Computed values

HfO$_2$ (polar orthorhombic Pca2₁) doped with Ca on 3.12% of the cation sublattice and charge-balanced by vacancies on 1.56% of O sites, film orientation (001), -2% biaxial strain, single quasi-random Hf$_{31}$CaO$_{63}$ supercell, lowest unconstrained path located for switching 32 formula units by DFT-PBEsol (remark: not checked against measurements) => ferroelectric switching barrier 28.6 meV per formula unit
InGaZnO$_4$ (amorphous, low density, 4.75 g/cm³), O atom (bonded to 2 In and 2 Zn; 3.16 Å from the defect) at interstitial H (charge -1; as a hydroxyl; nearest metals In at 2.5 Å, Zn at 2.6 Å, In at 2.8 Å, Zn at 2.8 Å and Zn at 2.8 Å) by HSE06 on r2SCAN geometries (remark: such values missed their lab check; a learned potential made the glass; metals trap two of the electrons, and in HSE06 such forms are almost never as stable as charge +1; includes a lasting rearrangement of the glass; the sign means little, as η is near 1) => C_Q(¹⁷O) -1.88 MHz
SrTiO$_3$ in the perovskite structure with 1 In and 1 F substituting for Ti and O, respectively, per 4 f.u., lowest-energy config. found, stress = 0, SG P1, pseudocubic a ≤ b ≤ c by r2SCAN+rVV10 (remark: not checked against measurements; omits the quantum motion that keeps real SrTiO3 non-polar; includes local shifts around the defects) => polar displacement parallel to a averaged over titanium sites 0.014 Å, site-averaged Ti polar displacement δ$_b$ 0.001 Å, average polar displacement of Ti along c 0.066 Å
ordered Hf$_{0.5}$Zr$_{0.5}$O$_2$ in Pc, substitutional Y impurity at the Zr site adjacent to interstitial H, polar orthorhombic phase, Hf and Zr in alternate (001) planes, charge 0, atom: O with 1 Hf at 2.06 Å, 1 Zr at 2.08 Å and 1 Y at 2.15 Å, 2.1 Å from the defect by r2SCAN ΔSCF (remark: such values missed their lab check) => O 1s binding energy shift with respect to the corresponding site in the pristine bulk -0.29 eV, O 1s binding energy minus its site-averaged value in the defect-free lattice -0.51 eV, initial-state term of ΔE$_B$(O 1s) (defective minus perfect crystal, same site) -0.38 eV, final-state relaxation contribution to the O 1s BE shift from the perfect-lattice value at the same site 0.09 eV
layered hexagonal ZnO alloyed with Ca (25% of the cation sublattice), flat layers imposed, zero stress, one Zn$_{36}$Ca$_{12}$O$_{48}$ special quasirandom structure (SQS) by DFT-r2SCAN (remark: not checked against measurements) => a-axis length 3.541 Å, unit-cell parameter c 4.579 Å
silicon-I, Mg substitutional, charge 0, spin 1, about C3v symmetry, nucleus: Si with 4 Si at 2.35 to 2.36 Å, 3.69 Å from the atom with the most spin, mean of 6 alike by DFT-HSE06 (remark: the isotropic part lacks core polarization) => ²⁹Si Fermi contact term -7.41 MHz, axial spin-dipolar term b of the ²⁹Si A-tensor (A∥ = a$_{iso}$ + 2b) -2.40 MHz
zinc-blende Si$_{0.5}$Ge$_{0.5}$, vacancy on the Si sublattice adjacent to interstitial H, an ordered alloy, charge 0, spin 1/2, about Cs symmetry, nucleus: Si with 4 Ge at 2.40 to 2.41 Å, 2.4 Å from the atom with the most spin, mean of 2 alike by DFT-HSE06 (remark: the isotropic part lacks core polarization) => ²⁹Si Fermi contact term -6.92 MHz, axial spin-dipolar term b of the ²⁹Si A-tensor (A∥ = a$_{iso}$ + 2b) -4.05 MHz
AsH$_3$ adsorbate on hydroxylated rutile SnO$_2$(110) with surface densities of 4.7 nm⁻² terminal OH and 4.7 nm⁻² bridging OH, molecular adsorption, coverage 0.78 nm⁻² by r2SCAN+rVV10 => shortest non-bonded adsorbate As to surface H distance 2.75 Å, largest-magnitude change in As-H bond length on adsorption (signed) -0.004 Å